Crystal; Symmetry; Case; Method; Volume per atom [Å^3/atom]
TaWC2; P4/mmm; +1.2% biaxial strain in the (001) plane; PBEsol; 11